- reaction H2O2* → 2 OH* on Mo(110) precovered with 1.7 PhEt per nm², 1.75 nm² cell, PhEt: ethylbenzene: rev-vdW-DF2 (remark: this method missed its lab check on clean surfaces' barriers; the search may have missed a lower arrangement of the layer; no saddle, as the path falls straight to the products; a reactant or product has no intact minimum) proposed-path peak energy vs. separately adsorbed products 5.14 eV, apparent activation energy along the proposed path, relative to the reactant in the gas phase -0.76 eV